DFT results

DFT (PBE) gives orthorhombic SrCaTi₂O₆ (#63) a volume of 11.9 Å³/atom. PW91 gives a 2D sheet of ordered Cd₀.₅Zn₀.₅Cl₂ (+1% biaxial strain in its plane) an ionization energy of 8.03 eV.